Q: What does r2SCAN give for GeMo2N4 (Pnnm)?
A: The cell volume per atom is 10.5 A^3/atom.